| Compound | Space group | System | Method | Remark | Result |
|---|---|---|---|---|---|
| GaYN₂ | R3̄m | - | r2SCAN meta-GGA | - | hole mass (harmonic mean over directions) 0.718 m_e |
| In₂BiLaO₆ | R32 | - | DFT (PBEsol) | - | hole mass (harmonic mean over directions) 1.889 m_e |
| MgP₂SnS₆ | - | sheet | DFT (PBEsol) | - | hole mass (harmonic mean over directions) 0.788 m_e |
| HfSi4C5 | Cm | - | GLLB-SC | - | hole mass (harmonic mean over directions) 0.959 m_e |
| PbYPI₂ | P6̄m2 | - | optB88-vdW | - | hole mass (harmonic mean over directions) 0.710 m_e |
| ordered Cd₀.₅Zn₀.₅Se | P6₃mc | (0001) plane strained biaxially by +1.5% | vdW-DF-C09 | - | hole mass (harmonic mean over directions) 0.216 m_e |
| Al₂BN₃ | P3m1 | pressurized to 4 GPa | r2SCAN meta-GGA | - | hole mass (harmonic mean over directions) 0.816 m_e |
| orthorhombic ZrSrO₃ | Pnma | uniaxial [010] strain of -2% | DFT (PBEsol) | doubtful | hole mass (harmonic mean over directions) 2.839 m_e |
| Ti₂ZrPb₃O₉ | Cmm2 | - | DFT (PBE) | - | hole mass (harmonic mean over directions) 0.585 m_e |
| ScYBN₃ | Pm | - | DFT (PBE) | - | hole mass (harmonic mean over directions) 1.118 m_e |
| AlIn₂P₂As | Imm2 | uniaxial [010] strain of -1% | DFT (PBEsol) | - | hole mass (harmonic mean over directions) 0.176 m_e; energy relative to the unstrained cell 0.736 meV/atom; uniaxial stress, positive in tension -0.952 GPa |
| ZnSnO2 | P4mm | - | rev-vdW-DF2 | doubtful | hole mass (harmonic mean over directions) 0.866 m_e |
| Sr2MgWO6 | I4/m | - | r2SCAN meta-GGA | doubtful | hole mass (harmonic mean over directions) 1.832 m_e |
| GaInO₃ | R32 | (0001) plane strained biaxially by -0.5% | DFT (PBEsol) | doubtful | hole mass (harmonic mean over directions) 2.078 m_e |
| ordered AlP₀.₂₅As₀.₇₅ | Pmm2 | (001) plane strained biaxially by +2% | DFT (PBEsol) | - | hole mass (harmonic mean over directions) 0.251 m_e; energy relative to the unstrained cell 5.871 meV/atom; mean in-plane stress, positive in tension 2.096 GPa |
| GaB₃SbN₃ | R3m | - | DFT (PBEsol) | doubtful | hole mass (harmonic mean over directions) 1.762 m_e |